Calculations on Nb-site Sc (Sc_Nb) in NbN (No. 187) with r2SCAN (remark: not checked against measurements) yield a heat of solution of scandium (references: bulk Sc and bulk Nb) of -0.08 eV.
Calculations on the aqueous cleavage of the Ge-O bond of Ge(OH)3-OSiH3 (a cluster model of SiGe's oxide) by acid hydrolysis with H3O⁺ (6 further explicit waters, etchant at 1 mol/L, associative path) with ωB97M-V/SMD//B3LYP-D4 (remark: this method missed its lab check; the change with temperature is unreliable; probably too high, as the hydronium must stay beside the bond) yield a Gibbs energy of activation at 80 °C taken as the largest increase from the reactants or any preceding minimum of 59.3 kJ/mol, a log10 of the Eyring rate constant per bond (s⁻¹) at 80 °C and 1 M etchant of 4.1, a Gibbs energy of activation at 160 °C taken as the largest increase from the reactants or any preceding minimum of 76.7 kJ/mol and a log10 of the Eyring rate constant per bond (s⁻¹) at 160 °C and 1 M etchant of 3.7.
With LAK on r2SCAN geometries, we obtain for a Zn atom (bonded to 5 O; 3.22 Å from the defect) at interstitial H (charge +1; as a hydroxyl; nearest metals In at 2.5 Å, Zn at 2.5 Å, Zn at 2.6 Å, Zn at 2.8 Å and Zn at 2.8 Å) in In-Zn-O in the amorphous phase (In:Zn at. ratio 1:5) (remark: such values missed their lab check; a learned potential made the glass; includes a lasting rearrangement of the glass; the sign means little, as η is near 1) a ⁶⁷Zn quadrupole coupling C_Q (eQV_zz/h) of -7.0 MHz.
Calculations on a free-standing 1.06 nm diameter [001] nanowire of Al3Ti (I4/mmm) (D022 structure, 48 atoms per repeat, as Al36Ti12) with r2SCAN (remark: partly reconstructed from the ideal cut; magnetic here, unlike the bulk, perhaps spuriously) yield an average relaxation-induced bond strain with respect to the ideal as-cut geometry of 2.2 % and a maximum internuclear distance across the wire of 9.5 Å.
With harmonic transition-state theory on r2SCAN+rVV10//rev-vdW-DF2, we obtain for the reaction SiCl2* → SiCl* + Cl* on Si-terminated Mo3Si(110) precovered with 14.8 N per nm² (1.35 nm² cell) (remark: the same calculation in rev-vdW-DF2 missed its lab check on clean surfaces' barriers; the surface itself rearranges; the layer has a lower arrangement that the search missed; may include a further rebuilding of the surface) a log10(k1/s⁻¹), forward step, T = 200 °C of 4.3, a log10(k1/s⁻¹), forward step, T = 300 °C of 5.7 and a log10(k1/s⁻¹), forward step, T = 400 °C of 6.8.
With r2SCAN, we obtain for an O atom (bonded to 4 Zn; 2.88 Å from the defect) at an O vacancy holding one H (charge +1; as H on metal; the missing O was bonded to 1 In, 1 Ga and 2 Zn; nearest metals Zn at 1.8 Å, Zn at 1.9 Å, In at 2.2 Å, Ga at 2.3 Å and Zn at 3.4 Å) in amorphous In-Ga-Zn oxide (In:Ga:Zn = 2:1:3) (remark: such values missed their lab check; a learned potential made the glass) a NQCC C_Q for ¹⁷O of -2.58 MHz and a quadrupolar asymmetry parameter ηQ of 0.52.
Calculations on an O atom (bonded to 2 In and 2 Zn; 3.46 Å from the defect) at an O vacancy (charge +2; the missing O was bonded to 2 In and 1 Ga; nearest metals In at 1.4 Å, In at 2.5 Å, Zn at 2.9 Å, Ga at 3.0 Å and Zn at 3.3 Å) in amorphous In-Ga-Zn oxide (In:Ga:Zn = 5:1:3) with HSE06 on r2SCAN geometries (remark: such values missed their lab check; a learned potential made the glass; includes a lasting rearrangement of the glass) yield a NQCC C_Q for ¹⁷O of -2.92 MHz.
With HSE06, we obtain for interstitial C in 2H-MoSe2 (P63/mmc) (remark: a lower state may be missing; a charge may not be stable; this method missed its lab check) a trap depth Ec − Et (2−/1−) of 0.37 eV.
With B3LYP-D4/C-PCM, we obtain for the first intermediate in the aqueous cleavage of the Si-Ge bond of Si(OH)2-Ge on an edge of a ten-atom cage cut from silicon and capped with H, as on a (100) face, with Si elsewhere (a cluster model of SiGe) by water (3 further explicit waters, in pure water, associative path; at this point: adduct) a Si(central)–Ge(leaving) bond length of 2.541 Å.
Calculations on ZnSe (space group F-43m) doped with 3.4×10²⁰ cm⁻³ Cl occupying 1.56% of the Se sublattice (periodically repeated neutral dopants, lattice constants fixed at the undoped r2SCAN values, no SOC) with TASK on r2SCAN geometries (remark: not checked against measurements) yield a Fermi energy referenced to the CBM (RBA, dopant-free host, same electron density) of 0.766 eV and a rigid-band DOS at EF of the host at the same n-type carrier concentration of 9.4e+20 per eV per cm³.
With r2SCAN, we obtain for an H atom (of a hydroxyl; nearest O at 0.983 and 2.06 Å; its O has Zn at 2.00 Å (which has 4 O), In at 2.26 Å (5 O), In at 2.40 Å (5 O)) at interstitial H (charge +1; as a hydroxyl; nearest metals Zn at 2.6 Å, In at 2.7 Å, In at 3.0 Å, In at 3.0 Å and In at 3.0 Å) in amorphous mixed oxide of indium, gallium and zinc in the atomic proportions 2:1:1 (remark: such values missed their lab check, which had only other elements; a learned potential made the glass; includes a lasting rearrangement of the glass) a nuclear quadrupole coupling constant C_Q of ²H of 0.244 MHz and a quadrupolar asymmetry parameter ηQ of 0.05.
Calculations on an oxygen divacancy (V_O–V_O) in baddeleyite-type HfO2 (on O bonded to 3 Hf at 2.08 Å on average and O bonded to 3 Hf at 2.08 Å on average, magnetization 1 μB per cell at charge +3 and 0 μB per cell at charge +2) with HSE06 (remark: the pair isn't bound at some charges; from an extrapolated curve; such barriers missed their lab check, and real ones can be far lower) yield a ΔEb for electron capture, q = +3 (classical, from potential energy curves along the configuration coordinate) of 0.58 eV.
Calculations on an ordered monolayer of the alkyne C12H5F17 (R-C≡CH → RCC* + ½ H2, R = 1H,1H,2H,2H-perfluorodecyl) on clean TiN(100) surface (packing density 3.2 molecules/nm², 2 per supercell) with r2SCAN+rVV10 on rev-vdW-DF2 geometries (remark: this kind of calculation missed its lab check; such changes were mostly too negative) yield a work function difference (coated minus uncoated) of 2.41 eV.
Calculations on a single Ag adatom on bare InAs(110) with r2SCAN+rVV10 yield a d(ad–As), shortest, most stable site of 2.78 Å, a vertical adatom height in the most favourable adsorption site, referenced to the clean surface's outermost atom of 0.46 Å, a net atomic charge from Bader analysis at the most stable site of 0.09 e and an adatom spin moment magnitude (Hirshfeld) at the preferred adsorption site of 0.26 μB.
With HSE06 ΔSCF on r2SCAN+rVV10 geometries, we obtain for an O atom (in C4H10AlO4; bonded to 2 O) of the adsorbed product of the step O-AlMe(OiPr)* + O3 → O-AlMe(OCMe2-OOOH)* (earlier: AlMe2(OiPr) monomer binds at O-H and loses Me as CH4) on hydroxylated alpha-phase Al2O3 (0001) with 15.3 × 10¹⁴ bridging OH groups per cm² (at a coverage of 0.73/nm²) (remark: its lab check passed, but had no case like this; the product may have lower forms; less sure, as electrons probably drifted into a level that the hole pulls down) an O 1s BE (vs. E_vac of the adsorbate-free surface, one-point calibration to experiment) of 539.06 eV and an O 1s binding energy shift relative to the substrate peak of 4.90 eV.
Calculations on a shorted metal-ferroelectric-metal structure of Pca2_1 ZrO2(001) with Ti-terminated TiN(111) as top and bottom electrodes (8 cation planes thick, rock-salt TiN strained to fit the film, abrupt single-domain model, polarization counted from cubic fluorite, with 1/2 O added for each outermost cation at its top interface, polarized toward the top interface) with PBEsol on r2SCAN+rVV10 geometries (remark: not checked against measurements) yield an internal electric field along the film normal (positive along the polarization) of -2.6 MV/cm.
With ωB97M-V with measured sublimation enthalpies, we obtain for the reaction Rh(C2H4)2(acac)(g) + 1/2 CH3OH(g) → Rh(s) + Hacac(g) + 2 C2H4(g) + 1/2 HCHO(g) (Hacac: acetylacetone (enol), acac: acetylacetonate) (remark: this method missed its lab check) a ΔrH(298 K) of -0.16 eV.
With DD-PBE0 on HSE06 geometries, we obtain for Ga-site Os (Os_Ga) in GaAs (charge 0, spin 1/2, about C3v symmetry, nucleus: As with 4 Ga at 2.45 Å, 6.12 Å from the atom with the most spin, mean of 3 alike) (remark: sensitive to the k-mesh; rough, as it's sensitive to the k-mesh) a ⁷⁵As nuclear quadrupole coupling constant of 8.32 MHz.
Calculations on an O atom (bonded to 1 In and 2 Ga; 3.99 Å from the defect) at an O vacancy with one H 4.3 Å away (charge +1; as H on metal; the missing O was bonded to 1 In and 2 Ga; the metals nearest to the vacant site are Ga at 1.9 Å, In at 2.0 Å, Ga at 2.3 Å, In at 2.9 Å and Ga at 3.5 Å) in In-Ga-O in the amorphous phase (In:Ga at. ratio 1:2) with r2SCAN (remark: such values missed their lab check; a learned potential made the glass) yield a NQCC C_Q for ¹⁷O of 3.93 MHz and a quadrupolar asymmetry parameter ηQ of 0.28.
Calculations on an O atom (bonded to 1 Si at 1.58 Å and 1 Ga at 1.80 Å with an angle of 124°; 3.1 Å from the defect's centre; 1.4 Å into the amorphous SiO2 from the interface at the N face (000-1) of Al0.25Ga0.75N) at an N dangling bond (backed by two Ga and one Al) with O in place of the N (charge 0; 1.1 Å into the Al0.25Ga0.75N from the interface at the N face (000-1) of Al0.25Ga0.75N) in a stack of SiO2 on polar Al0.25Ga0.75N surfaces with HSE06 ΔSCF (remark: atoms' shifts narrowly missed their lab check; one small model of the interface) yield an O 1s BE shift vs. the same atom without the defect of -0.10 eV.
Calculations on the step in which adsorbed CHCHCHCHCO and adsorbed O react to give adsorbed CCHCHCHCO and adsorbed OH on Pt(111) with optB88-vdW//rev-vdW-DF2 (remark: the same calculation in rev-vdW-DF2 missed its lab check) yield an Ea relative to separately adsorbed reactants of 1.49 eV.
Calculations on a free-standing (0001) nanofilm (thickness 1.78 nm) of Re (No. 194) (8-layer slab) with PBEsol on rescaled r2SCAN geometries (remark: not checked against measurements) yield a per-atom excess energy E_exc vs. bulk (0 K) of 0.301 eV atom⁻¹ and an excess energy normalized by the nominal surface area at 0 K of 2.95 J/m².
Calculations on 4H-SiC (P63mc) doped with zinc to 1.3×10²¹ cm⁻³ (2.78% of the silicon sites) (periodic charge-neutral dopants, site bordering 4 C (h), lattice of the undoped crystal from r2SCAN, site point group 3m) with r2SCAN (remark: not checked against measurements; another form is close in energy, and other methods may prefer it) yield an average Zn nearest-neighbor distance of 2.038 Å, a minimum nearest-neighbor bond length d_min of Zn of 2.037 Å, a longest Zn nearest-neighbor bond length of 2.038 Å, a Zn displacement from the substitutional site of 0.00 Å, a net magnetisation per impurity atom of 1.93 μB and an average first-nearest-neighbor (1NN) distance at the host site prior to substitution of 1.888 Å.
Calculations on Sb solute at the (10-12)[1-210] symmetrical tilt grain boundary in hcp Ru (ground-state solute position, one solute per 0.69 nm² of boundary) with r2SCAN yield a r_min(Sb–Ru) measured from the solute of 2.63 Å, a Bader charge of the Sb solute of 0.39 e and an atomic volume of the Sb solute (Voronoi) of 15.9 Å^3.
With r2SCAN+rVV10, we obtain for an F atom (bonded to Ta; one of 3 alike) of intact adsorbed TaF5 on clean CoSi2(111) with the surface stacking sequence Si/Co/Si (at a coverage of 0.91/nm²) (remark: partly dissociated, with a bond stretched by over 18%) a r(F-Ta) of 1.85 Å and a height above the topmost non-hydrogen atom of the adsorbate-free surface of 2.7 Å.
With PBEsol on r2SCAN geometries, we obtain for an extra W atom in amorphous TiB2 (relaxed from the largest voids, mean over sites) (remark: the same calculation in r2SCAN missed its lab check; a learned potential made the glass; the glass settled further at some sites; an estimate, as the glass settled further at some sites; single hops understate the barrier to diffusion) a transition-state solution energy for the easiest hop, relative to bulk tungsten of 2.02 eV.
Calculations on an ordered monolayer of the amine C12H27N (R-NH2 → RNH2*, R = dodecyl) on uncoated hexagonal La2O3 (0001) (packing density 4.99 molecules/nm², 2 per supercell) with rev-vdW-DF2 (remark: not checked against measurements) yield a reaction energy per molecule relative to the uncoated surface and gas-phase molecules (negative = favorable) of -1.25 eV and a ΔE_rxn per unit area (vs uncoated surface + gas, negative if exothermic) of -6.2 eV/nm².
With HSE06, we obtain for a N–N defect pair (N_O–N_O) in zircon-type HfSiO4 (charge -1, spin 1/2, about C1 symmetry, nucleus: Hf with 2 N at 2.03 to 2.24 Å and 6 O at 2.15 to 2.36 Å, 2.24 Å from the atom with the most spin) (remark: this charge is never the stable one; the isotropic part lacks core polarization) a ¹⁷⁷Hf principal hyperfine coupling constant (smallest in magnitude) of -19.2 MHz, a ¹⁷⁷Hf principal hyperfine coupling constant (middle by magnitude) of -19.8 MHz and a principal component of A(¹⁷⁷Hf) with the largest absolute value of -21.3 MHz.
Calculations on Hf on Y's site in cubic Y2O3 (Ia-3) (charge 0, spin 1/2, on the Y site with 6 O at a mean 2.28 Å, about C1 symmetry, nucleus: Y with 6 O at 2.23 to 2.43 Å, with the most spin) with DD-PBE0 on HSE06 geometries yield a Voronoi atomic spin population ρ of 0.168 electrons.
Calculations on a surface Al atom (bonded to 9 Al, and to Ni of the adsorbate; 0.1 Å above the adsorbate-free surface's top heavy atom; one of 3 alike) beside the adsorbed product of the step Ni(CO)4 → Ni(CO)3* + CO* on clean (111) surface of aluminum (at a coverage of 0.91/nm²) with RPBE ΔSCF on r2SCAN+rVV10 geometries (remark: its lab check passed, but had no case like this; the product may have lower forms) yield an Al 2p3/2 BE (vs. EF, one-point calibration to experiment) of 72.84 eV and an Al 2p3/2 binding energy shift relative to the substrate peak of 0.20 eV.
With r2SCAN, we obtain for an In atom (bonded to 5 O; 2.72 Å from the defect) at interstitial H (charge +1; as a hydroxyl; nearest metals Zn at 2.6 Å, In at 2.6 Å, In at 2.7 Å, Zn at 2.9 Å and Ga at 3.2 Å) in a-InGaZnO4 model prepared by cooling at 270 K/ps (remark: not checked against measurements; a learned potential made the glass; includes a lasting rearrangement of the glass; without the cell's charged background, about 0.2 eV higher per unit of positive charge; with the core hole its sign may differ) an In 1s XPS binding energy shift (initial-state approximation) referenced to the mean of all In sites in the defect-free film of 0.09 eV and an initial-state In 1s core-level shift (CLS) from the same atom's binding energy in the pristine structure of -0.18 eV.
Calculations on the reaction SiH3* → SiH2* + H* on Ru/Si-terminated CsCl-type RuSi(110) precovered with 14.4 Si per nm² (simulation cell of 0.97 nm² in the surface plane) with optB88-vdW//rev-vdW-DF2 (remark: the same calculation in rev-vdW-DF2 missed its lab check on clean surfaces' barriers; the surface itself rearranges; the barrier may be too high, as the path starts above the reactants' lowest state) yield an activation energy (Ea) relative to the adsorbed reactant state of 0.97 eV and a transition-state energy relative to the separately adsorbed products of 1.11 eV.